Computed values

wurtzite AlN in P63mc, point defect Hf_Al, charge -1, spin 1, about Cs symmetry, nucleus: Al with 4 N at 1.90 to 1.94 Å, 2.9 Å from the atom with the most spin, mean of 2 alike by PBEsol on HSE06 geometries (remark: the ground state is unsure; the isotropic part lacks core polarization) → ²⁷Al isotropic hyperfine coupling constant 16.2 MHz, ²⁷Al anisotropic hyperfine constant b (A∥ = a + 2b) 4.42 MHz
theta-Al2O3, point defect Hf_Al, charge 0, spin 1/2, on the Al site with 6 O at a mean 1.93 Å, about Cs symmetry, nucleus: Al with 6 O at 1.81 to 1.99 Å, 3.05 Å from the atom with the most spin, mean of 2 alike by HSE06 (remark: the isotropic part lacks core polarization) → ²⁷Al isotropic hyperfine coupling constant 65.4 MHz, ²⁷Al anisotropic hyperfine constant b (A∥ = a + 2b) 1.72 MHz